DFT results

With DFT-r2SCAN, we obtain for tetragonal Cd2 Hg1 in I4/mmm a cell volume per atom of 22.8 Å³/atom. Calculations on monoclinic Lu1 O4 Sb1 in P2/c with DFT-r2SCAN yield a cell volume per atom of 12.4 Å³/atom.